First-principles data

Ti8PdAuZn2 (space group I4/mmm) by r²SCAN → volume per atom 16.3 Å^3/atom